First-principles data

| formula | symmetry | method | result |
|---|---|---|---|
| orthorhombic Hf$_{3}$Mn | Immm, No. 71 | r²SCAN | abs. cross section per particle volume (small sphere in water, 400–700 nm) 11 μm²/μm³; abs. cross section per particle volume (small sphere in water, 700–1350 nm) 4.9 μm²/μm³ |
| orthorhombic AcMn$_{2}$O$_{6}$Tl | Imm2, No. 44 | r2SCAN+U | V$_{zz}$(Tl) -11.0 ×10²¹ V/m²; EFG asymmetry parameter η at the Tl site 0.23; V$_{zz}$(Mn) -0.08 ×10²¹ V/m²; EFG asymmetry parameter η at the Mn site 0.78; magnitude of the Mn quadrupole coupling constant 0.602 MHz; highest Mn NQR frequency 0.165 MHz |
| tetragonal Ge$_{3}$La$_{2}$Pt$_{4}$Ta | P$\bar{4}$m2, No. 115 | r²SCAN | heat of formation -0.95 eV atom⁻¹ |
| ScTiGa2 | P4/mmm | r²SCAN | DOS(E$_{F}$) 0.66 per eV per atom |